First-principles data

With PBEsol, we obtain for vanadium on a lattice site in hexagonal diamond Si [P6_3/mmc, #194] (1 out of 36) (remark: doubtful: the moment doesn't fit the electron count, so bands are partly filled on this k-mesh) a total spin magnetic moment of the cell of 1.148 μB and a maximum local spin moment of 1.097 μB.